Computed values

When gaseous Lu(OH)3⁻ (doublet, anion of: trihydroxolutetium) is calculated with ωB97X-D3(BJ), the q$_{Hirshfeld}$(Lu) is 0.14 e, the charge on each hydroxyl ligand (Hirshfeld) is -0.38 e, the spin population (Hirshfeld) of the lutetium atom is 0.94 and the net Hirshfeld spin on each coordinated OH group is 0.02.
We ran PBE0-D3(BJ) on the gas-phase reaction InH2I → InHI + H (remark: not checked against measurements) and found that its ΔH$_{diss}$(298 K) of the bond is 271.7 kJ mol⁻¹ and its ΔS$_{rxn}$ at 298 K and 1 bar is 119 J/(mol K).
We ran transition-state theory on rev-vdW-DF2//r2SCAN+rVV10 on MoO2Cl2 adsorbed on a full inhibitor layer of methanesulfonic acid (bound by MeSO3H + NH2* → CH3SO3* + NH3; 3.4 per nm²) on amorphous Si3N4 with 4.3 NH2 and 4.3 NH per nm² (1.16 nm² cell, gas at 10 Pa) (remark: not checked against measurements; one patch of a glass that a learned potential made; the slab has a lower form; with estimated vibrations) and found that its log10 of the equilibrium fractional coverage by the intact molecule at 400 °C, ignoring reactions is -9.3.
When an O atom (bonded to 4 In; 3.08 Å from the defect) at an O vacancy holding one H (charge +1; as H on metal; the missing O was bonded to 4 In; nearest metals In at 2.1 Å, In at 2.2 Å, In at 2.6 Å, In at 3.0 Å and In at 3.5 Å) in amorphous In-Zn oxide (In:Zn = 2:1) is calculated with HSE06 on r2SCAN geometries (remark: such values missed their lab check; a learned potential made the glass), the oxygen-17 quadrupolar coupling C_Q is 1.50 MHz.
When Al/Rh-terminated RhAl(110) with adsorbed Rh(CH$_3$)(CO)$_2$ is calculated with rev-vdW-DF2 (remark: this method missed its lab check), the formation energy ΔE$_f$ with respect to solid rhodium and gaseous CH$_4$, H$_2$O and H$_2$ is 3.15 eV.
When trimethylaluminium adsorbed on a full inhibitor layer of acetic acid (bound by AcOH → C2H3O2* + ½ H2; 6.7 per nm²), less one molecule per cell, on clean copper (111) surface (1.48 nm² supercell, gas pressure 10 Pa) is calculated with transition-state theory on optB88-vdW//r2SCAN+rVV10 (remark: not checked against measurements; the inhibitors move aside, over an unknown barrier; with estimated vibrations), the log10 of the equilibrium fractional coverage by the intact molecule at 250 °C, ignoring reactions is -3.3.
When an In atom (bonded to 5 O; to 6 O without the defect; 2.40 Å from the defect) at an O vacancy (charge +2; the missing O was bonded to 1 In, 1 Ga and 1 Zn; nearest metals In at 2.4 Å, Zn at 2.4 Å, Ga at 3.2 Å, Ga at 3.3 Å and In at 3.4 Å) in a-InGaZnO (In:Ga:Zn = 1:3:2) is calculated with DFT-r2SCAN (remark: not checked against measurements; a learned potential made the glass; includes a lasting rearrangement of the glass; without the cell's charged background, about 0.2 eV higher per unit of positive charge; with the core hole its sign may differ), the In 1s binding energy shift in the initial-state approximation, relative to the In mean in the pristine film is 0.16 eV and the initial-state contribution to the In 1s binding energy shift, referenced to the same atom with no defect present is 0.31 eV.
When gaseous SO⁺ (doublet, cation of: sulfur monoxide) is calculated with ωB97X-D3(BJ), the q$_{Hirshfeld}$(S) is 0.91 e, the q$_{Hirshfeld}$(O) is 0.09 e, the spin population (Hirshfeld) of the sulfur atom is 0.67 and the spin population (Hirshfeld) of the oxygen atom is 0.33.
We ran TASK on r2SCAN geometries on the inclusion of four hexagonally stacked layers on (111) in ZnTe in F-43m (both faces together, repeated every 57 Å) (remark: not checked against measurements; a shift away from the gap comes only from the repetition) and found that its theoretical decrease in band gap is 0.000 eV, its valence band maximum relative to that of the perfect crystal is 0.014 eV and its conduction-band-edge shift with respect to the defect-free crystal, ΔE$_{CBM}$ is 0.014 eV.
When the reaction SiBrCl* → SiCl* + Br* on Si-terminated tetragonal MoSi2(112) is calculated with rev-vdW-DF2, the stretched Si-Br bond length in the TS geometry (bond breaking) is 2.46 Å, the imaginary frequency of the transition state (magnitude, rigid slab) is 27 cm-1, the q$_{ads}$(TS), net Bader charge is -0.34 e and the ZPE correction to the forward barrier is -0.01 eV.
We ran r2SCAN+rVV10 on a surface Si atom (bonded to 4 O, and to N of the adsorbate; 1.5 Å below the adsorbate-free surface's top heavy atom) beside intact adsorbed Al(NMe2)3 on amorphous SiO2 with 4.1 OH per nm² (coverage 0.69 per nm²) (remark: one small patch, and a learned potential made the glass; the surface is metastable, as it has a lower form; at best metastable, as a reacted form is lower) and found that its minimum Si–O bond length is 1.61 Å, its maximum Si–O bond length is 1.79 Å and its Si–N bond length to the adsorbate is 2.07 Å.
We ran r2SCAN+rVV10 on GeH$_4$ on a (2×2)-O overlayer at fcc hollows on Ir(111), θ_O = 1/4 ML (adsorbed as the whole molecule, 0.98 per square nanometre) (remark: at best metastable, as a reacted form is lower in r2SCAN+rVV10) and found that its slab deformation energy is 0.00 eV, its adsorbate contribution to the deformation energy is 0.00 eV, its interaction energy between the deformed adsorbate and the deformed surface is -0.32 eV, its E$_c$^nl contribution to E$_{ads}$ is -0.22 eV, its ΔE$_{ZPE}$ on adsorption is 0.01 eV and its harmonic wavenumber of the highest-frequency adsorbate mode is 2157 cm-1.
We ran ωB97M-V//ωB97X-D3(BJ) on the gas-phase dissociation ZnCl(NEtMe) → Zn(NEtMe) + Cl (remark: not checked against measurements) and found that its bond dissociation energy (BDE) at 0 K is 4.66 eV.
When wurtzite GaN co-doped with Mg (12.5% of cation sites) and Ge (12.5% of cation sites) (σ = 0, single SQS configuration, Ga$_{36}$Mg$_6$Ge$_6$N$_{48}$) is calculated with r2SCAN+rVV10 (remark: not checked against measurements), the lattice parameter a is 3.193 Å and the lattice parameter c is 5.182 Å.
We ran DFT-PBEsol on wurtzite AlN co-doped with Ca (8.33% of cation sites) and Ti (8.33% of cation sites) (film orientation (0001), +2% biaxial strain, Al$_{40}$Ca$_4$Ti$_4$N$_{48}$ simulation cell, one quasi-random structure) (remark: not checked against measurements) and found that its lattice parameter a is 3.251 Å and its lattice parameter c is 4.929 Å.
We ran rev-vdW-DF2//r2SCAN+rVV10 on the reaction Cl(g) → Cl(surface) on Ag(100) + 18.1 Cl/nm² (adsorbed on the bare surface) (1.33 nm^2 surface supercell) (remark: r2SCAN+rVV10 missed its lab check; a rebuilt layer, which a real surface needn't reach) and found that its average reaction energy from zero to this coverage is -2.66 eV.
When MgAg2Cd in Fm-3m (r2SCAN structure) is calculated with PBEsol + Boltzmann transport with a constant mean free path (remark: not checked against measurements), the transverse orbital magnetoresistance Δρ/ρ at Bλ = 100 T nm (averaged over three axes) is 0.81 %, the transverse orbital magnetoresistance Δρ/ρ at Bλ = 1000 T nm (averaged over three axes) is 23 %, the orbital contribution to the longitudinal magnetoresistance at Bλ = 100 T nm, averaged over x, y and z is 0.32 % and the orbital contribution to the longitudinal magnetoresistance at Bλ = 1000 T nm, averaged over x, y and z is 11 %.
We ran HSE06 on r2SCAN geometries on an O atom (neighbours Ga at 1.90 Å (which has 3 O), Zn at 1.98 Å (4 O), Zn at 2.02 Å (4 O), In at 2.15 Å (5 O); 2.28 Å from the defect) at an O vacancy (charge +1; the missing O was bonded to 1 In and 2 Ga; nearest metals Ga at 1.5 Å, Ga at 1.7 Å, In at 2.4 Å, In at 3.4 Å and In at 3.7 Å) in amorphous InGaZnO$_4$ quenched at 270 K/ps (remark: not checked against measurements; a learned potential made the glass; this form is never the stable one in HSE06) and found that its ¹⁷O isotropic hyperfine coupling constant is -54.1 MHz, its smallest-magnitude principal component of the oxygen-17 hyperfine interaction is -40.4 MHz, its intermediate-magnitude ¹⁷O A-tensor principal component is -40.8 MHz and its largest-magnitude ¹⁷O A-tensor principal component is -81.1 MHz.
We ran ωB97X-D3(BJ) on the transition state of the gas-phase ligand exchange GeH4 + SiH3N(CH3)2 → GeH3N(CH3)2 + SiH4 (singlet path) and found that its Si···H separation in the nascent bond is 1.78 Å and its Mayer bond order of the incipient Si···H bond is 0.45.
When the reaction Si-C + NH3 → Si-NH2 + H-C of one molecule with one Si-C bond in amorphous SiCN:H dielectric whose H atomic fraction is 21% (represented by Si$_{46}$N$_{32}$C$_{26}$H$_{28}$) (at one 1.92 Å bond picked for a low transition state, with the attacked Si bonded to 1 H, 1 N and 2 C, and the leaving C to 1 H and 3 Si at angles of 97°, 112° and 133° to the bond) is calculated with r2SCAN on r2SCAN+rVV10 geometries (remark: not checked against measurements; the glass is a bond-switching model; this glass's gap and easiest reactions may be those of defects), the ΔE(free molecule + empty glass → pre-reaction complex) is -0.19 eV.
We ran rev-vdW-DF2//r2SCAN+rVV10 on GaMe2(OiPr) adsorbed on hydroxylated α-Al2O3(0001), with 15.3 bridging OH per nm² (coverage 0.73 per nm², intact) (remark: not checked against measurements; counts from the monomer, though the vapour can be largely dimers) and found that its electronic adsorption energy ΔE$_{ads}$, exothermic negative is -1.57 eV.
When the 8-formula-unit SrHfO$_3$ perovskite supercell with 1 Mg substituted for Hf and 2 La for Sr (minimum-energy configuration among those sampled, fully optimized, P1 symmetry, a ≤ b ≤ c in pseudocubic notation, monodomain, clamped-cell response at 0 K) is calculated with DFT-PBEsol (remark: not checked against measurements), the a-axis relative permittivity between −1 and +1 MV/cm is 29.1, the field-induced polarization along a at 1 MV/cm (stiffer sense) is 2.49 μC/cm², the a-axis stored energy density U at 1 MV/cm for the stiffer polarity is 1.24 J/cm³, the P(1 MV/cm) − P(0) along a in the softer sense is 2.49 μC/cm² and the ESD at 1 MV/cm along a (softer bias polarity) is 1.25 J/cm³.
When H$_{i}$-C$_{O}$ in ZrHfO$_4$ in Pc (polar orthorhombic, layer-by-layer Hf/Zr ordering on (001), defect charge +1, O site (nearest neighbors: 2 Zr at 2.04–2.16 Å, 1 Hf at 2.13 Å)) is calculated with DFT-r2SCAN (remark: such values missed their lab check), the initial-state O 1s core-level binding energy shift relative to the pristine crystal for an atom 2.9 Å from the defect center (higher value of 2 inequivalent site types at that distance) is 0.27 eV, the O 1s binding energy shift relative to defect-free bulk in the initial-state approximation (single atom 3.2 Å from the defect centre) is 0.08 eV, the O 1s binding energy shift relative to defect-free bulk in the initial-state approximation (single atom 3.8 Å from the defect centre) is 0.30 eV, the O 1s binding energy shift relative to defect-free bulk in the initial-state approximation (single atom 4.4 Å from the defect centre) is 0.32 eV and the O 1s binding energy shift relative to defect-free bulk in the initial-state approximation (single atom 4.6 Å from the defect centre) is 0.40 eV.
When a Zn$_{Ga}$ center in monoclinic Ga$_2$O$_3$ (Ga_tet site, -1 charge state, n$_{def}$ = 1×10²⁰ cm⁻³, scattering by free carriers not included) is calculated with PBEsol (partly with r2SCAN force constants) + T-matrix and Boltzmann transport (remark: the same calculation in r2SCAN missed its lab check on dopants that give free carriers), the mean inverse phonon lifetime at 1.5 THz from the defect mass difference alone is 0.0019 ns⁻¹, the mean inverse phonon lifetime at 2 THz from the defect mass difference alone is 0.0081 ns⁻¹, the mean inverse phonon lifetime at 3 THz from the defect mass difference alone is 0.064 ns⁻¹, the mean inverse phonon lifetime at 4 THz from the defect mass difference alone is 0.35 ns⁻¹ and the mean inverse phonon lifetime at 6 THz from the defect mass difference alone is 0.38 ns⁻¹.
We ran DFT-HSE06 on Pca21-phase Hf$_{0.5}$Zr$_{0.5}$O$_2$ doped with 6.25% Y and 6.25% Gd (cation-site basis) and containing 3.12% compensating O vacancies (O-site basis) (fully relaxed, one Hf$_{14}$Zr$_{14}$Y$_2$Gd$_2$O$_{62}$ special quasirandom structure (SQS), single-domain, x_1 along the long axis and x_3 along P, with P referenced to fluorite) (remark: not checked against measurements) and found that its elastic tensor component C$_{44}$ is 76 GPa, its elastic tensor component C$_{55}$ is 59 GPa and its elastic tensor component C$_{66}$ is 97 GPa.
We ran LAK on r2SCAN geometries on an O atom (bonded to 1 Ga and 2 Zn; 3.08 Å from the defect) at an O vacancy (charge +2; the missing O was bonded to 2 Ga and 1 Zn; nearest metals Zn at 2.6 Å, Ga at 2.9 Å, Ga at 3.0 Å, Ga at 3.1 Å and Ga at 3.2 Å) in non-crystalline Ga-Zn oxide of metal composition Ga:Zn = 2:1 (remark: such values missed their lab check; a learned potential made the glass; the sign means little, as η is near 1) and found that its oxygen-17 quadrupolar coupling C_Q is 4.45 MHz.
We ran HSE06-D3(BJ)//r2SCAN+rVV10 on the etch step *AlF + *NH + HF(g) → *AlF-F + *NH-H (HF splitting its H-F bond over AlF and NH) on AlN(10-10), with one F on each top Al and one H on each top N (0.93 nm² cell) (remark: not checked against measurements) and found that its ΔE$_{ads}$ prior to reaction (< 0 when bound) is -0.48 eV and its energy change on forming the product from the separated reactants is 1.01 eV.
When rock salt GaN with In on 50% of the cation sites (stress-free, one quasi-random Ga24In24N48 cell) is calculated with DFT-PBEsol (remark: the same calculation in r2SCAN+rVV10 missed its lab check), the total energy relative to the wurtzite structure is 613.7 meV per formula unit.
When atomic C on the Al-terminated RuAl(100) surface (1.4 C atoms/nm², most stable site) is calculated with RPBE on rescaled rev-vdW-DF2 geometries (remark: the same calculation in rev-vdW-DF2 missed its lab check on pure metals), the reaction energy ΔE for CH$_4$(g) + * → C* + 2 H$_2$(g) (negative if exothermic) is 2.81 eV.
When a surface F atom (bonded to Si; 0.5 Å below the adsorbate-free surface's top heavy atom) beside intact adsorbed MoO2Cl2 on F/Si(100)-(2×1) (1 ML, one F per dimer atom) (coverage 0.85 × 10¹⁴ cm⁻²) is calculated with r2SCAN on r2SCAN+rVV10 geometries (remark: a bond of the surface opens), the ground-state Bader charge of F is -0.86 e and the Bader charge on core-ionised F, counting the hole's positive charge is -0.06 e.
When the bcc-W(110)/fcc-Rh(111) heterostructure (layers listed bottom to top, 5:6 commensurate supercell, up to 1.9% strain, close-packed directions misaligned by 19° between successive crystals) is calculated with DFT-r2SCAN (remark: this method missed its lab check; an idealized interface; it has moments that may be an artifact; a lower structure may exist), the work of adhesion between the lower W and the upper Rh is 5.25 J/m^2.
When HCl* on Ni/Si-terminated NiSi(111) precovered with 10.4 O*/nm² (cell cross-section 1.16 nm^2) is calculated with r2SCAN+rVV10//rev-vdW-DF2 (remark: the same calculation in rev-vdW-DF2 missed its lab check on clean surfaces; the surface itself rearranges; the layer rearranges into a lower form than its reference; the layer has a lower arrangement that the search missed; the search may have missed a lower arrangement of the layer; may include a further rebuilding of the surface), the adsorbate binding energy (negative = attractive) is -0.40 eV.